When CsKPbCl6 (P312) is calculated with HSE, the theoretical smallest direct band-gap energy E_g,dir is 3.07 eV, the theoretical band gap with SOC is 3.06 eV and the theoretical smallest same-k valence-to-conduction gap with SOC is 3.10 eV.

When ScCu2O4 (C2/c) is calculated with HSE, the theoretical smallest direct band-gap energy E_g,dir is 1.99 eV.